formula & space group & theory & formation enthalpy [eV/atom] \\
\hline
ReKCl$_6$ & C2/c & r²SCAN & -1.21 \\